According to ωB97M-V//ωB97X-D3(BJ), the gas-phase protolysis Mo((CH3)3CN)2(N(CH3)2)2 + CH3OH → Mo((CH3)3CN)2(N(CH3)2)(CH3O) + HN(CH3)2 (remark: this method missed its lab check on transition metals' reaction enthalpies) has a reaction enthalpy ΔHr (298 K) of -26.0 kJ/mol, a Gibbs free energy of the products relative to the reactants at 100 °C and 1 bar of -27.9 kJ/mol, a Gibbs free energy of the products relative to the reactants at 200 °C and 1 bar of -28.4 kJ/mol, a Gibbs free energy of the products relative to the reactants at 300 °C and 1 bar of -28.9 kJ/mol and a Gibbs free energy of the products relative to the reactants at 400 °C and 1 bar of -29.4 kJ/mol.
At the PW6B95-D3(BJ)//ωB97X-D3(BJ) level, the abstraction reaction SiCl(CH3)3 + CH3 → Si(CH3)3 + CH3Cl in the gas phase shows a reaction enthalpy ΔHr (298 K) of 135.3 kJ/mol.
According to PW6B95-D3(BJ)//ωB97X-D3(BJ), the silylation channel of the gas-phase IrCl(CO)3 + Si2Cl6 reaction leading to Ir(SiCl3)(CO)3 + SiCl4 (remark: not checked against measurements) has a reaction enthalpy ΔHr (298 K) of -70.4 kJ/mol.
At the PW6B95-D3(BJ)//ωB97X-D3(BJ) level, the gas-phase reaction TiBr2Cl2 + HCl → TiBrCl3 + HBr (remark: the same calculation in ωB97M-V missed its lab check on transition metals' reaction enthalpies) shows a reaction enthalpy ΔHr (298 K) of 1.4 kJ/mol.
At the PW6B95-D3(BJ)//ωB97X-D3(BJ) level, the gas-phase oxidative addition Rh(MeCp) + PH3 → RhH(MeCp)(PH2) (remark: the same calculation in ωB97M-V missed its lab check on transition metals' reaction enthalpies) shows a reaction enthalpy ΔHr (298 K) of -179.3 kJ/mol.
According to ωB97M-V//ωB97X-D3(BJ), the gas-phase oxidative addition Ir(EtCp) + GeH4 → IrH(EtCp)(GeH3) (remark: this method missed its lab check on transition metals' reaction enthalpies; strong spin-orbit coupling is left out) has a reaction enthalpy ΔHr (298 K) of -304.9 kJ/mol, a Gibbs free energy of the products relative to the reactants at 100 °C and 1 bar of -243.6 kJ/mol, a Gibbs free energy of the products relative to the reactants at 200 °C and 1 bar of -226.7 kJ/mol, a Gibbs free energy of the products relative to the reactants at 300 °C and 1 bar of -209.8 kJ/mol and a Gibbs free energy of the products relative to the reactants at 400 °C and 1 bar of -193.0 kJ/mol.
According to r2SCAN-D4//ωB97X-D3(BJ), the gas-phase reaction NbH2Cl3 + H2 → NbH3Cl2 + HCl (remark: the same calculation in ωB97M-V missed its lab check on transition metals' reaction enthalpies) has a reaction enthalpy ΔHr (298 K) of 131.4 kJ/mol.
At the ωB97M-V//ωB97X-D3(BJ) level, the gas-phase oxidative addition Ir(C2H4)(acac) + SiH2Cl2 → Ir(SiH2Cl)(C2H4)(acac)Cl (acac: acetylacetonate) (remark: this method missed its lab check on transition metals' reaction enthalpies) shows a reaction enthalpy ΔHr (298 K) of -189.8 kJ/mol, a Gibbs free energy of the products relative to the reactants at 100 °C and 1 bar of -121.0 kJ/mol, a Gibbs free energy of the products relative to the reactants at 200 °C and 1 bar of -102.0 kJ/mol, a Gibbs free energy of the products relative to the reactants at 300 °C and 1 bar of -83.1 kJ/mol and a Gibbs free energy of the products relative to the reactants at 400 °C and 1 bar of -64.3 kJ/mol.
At the r2SCAN-D4//ωB97X-D3(BJ) level, the gas-phase ligand scrambling AlHCl2 + AlH3 → 2 AlH2Cl (remark: not checked against measurements) shows a reaction enthalpy ΔHr (298 K) of -5.9 kJ/mol.
According to PW6B95-D3(BJ)//ωB97X-D3(BJ), the protolysis of cyclopentadienyl(nitrosyl)nickel by HI in the gas phase, giving NiI(NO) and cyclopentadiene (remark: the same calculation in ωB97M-V missed its lab check on transition metals' reaction enthalpies; spin-contaminated) has a reaction enthalpy ΔHr (298 K) of 26.7 kJ/mol.
According to ωB97M-V//ωB97X-D3(BJ), the gas-phase oxidative-addition pathway from Pt(CH3)2 + GeH4 to PtH(GeH3)(CH3)2 (remark: this method missed its lab check on transition metals' reaction enthalpies; a species has a lower, rearranged form; the bond is only partly broken in the product) has a reaction enthalpy ΔHr (298 K) of -76.3 kJ/mol, a Gibbs free energy of the products relative to the reactants at 100 °C and 1 bar of -27.7 kJ/mol, a Gibbs free energy of the products relative to the reactants at 200 °C and 1 bar of -14.2 kJ/mol, a Gibbs free energy of the products relative to the reactants at 300 °C and 1 bar of -0.7 kJ/mol and a Gibbs free energy of the products relative to the reactants at 400 °C and 1 bar of 12.6 kJ/mol.
At the PW6B95-D3(BJ)//ωB97X-D3(BJ) level, the gas-phase abstraction Rh(MeCp)(chd) + OH → Rh(cyclo[C(CH2)CHCHCHCH])(chd) + H2O (chd: 1,3-cyclohexadiene) (remark: the same calculation in ωB97M-V missed its lab check on transition metals' reaction enthalpies) shows a reaction enthalpy ΔHr (298 K) of -113.3 kJ/mol.
At the ωB97M-V//ωB97X-D3(BJ) level, the gas-phase reaction SiHCl2OH + H2O → SiCl2(OH)2 + H2 shows a reaction enthalpy ΔHr (298 K) of -100.1 kJ/mol, a Gibbs free energy of the products relative to the reactants at 100 °C and 1 bar of -89.4 kJ/mol, a Gibbs free energy of the products relative to the reactants at 200 °C and 1 bar of -86.9 kJ/mol, a Gibbs free energy of the products relative to the reactants at 300 °C and 1 bar of -84.8 kJ/mol and a Gibbs free energy of the products relative to the reactants at 400 °C and 1 bar of -82.8 kJ/mol.
According to PBE0-D3(BJ)//ωB97X-D3(BJ), the gas-phase reaction MoO2Br2 + CH3CH2OH → MoO2(CH3CH2O)Br + HBr (remark: the same calculation in ωB97M-V missed its lab check on transition metals' reaction enthalpies) has a reaction enthalpy ΔHr (298 K) of 8.0 kJ/mol.
At the r2SCAN-D4//ωB97X-D3(BJ) level, the gas-phase protolysis MoHCp(CO)3 + HCl → MoHCl(CO)3 + CpH (remark: the same calculation in ωB97M-V missed its lab check on transition metals' reaction enthalpies) shows a reaction enthalpy ΔHr (298 K) of 119.9 kJ/mol.